Computed values

TlAg8Mg16Ga7S32 in P-42m was studied in r2SCANh, where its V/N equals 22.3 Å³/atom.

The (01-12) surface plane of MgSn(BO3)2 in R-3 was studied in DFT-r2SCAN, where its E_surf equals 1.11 J/m².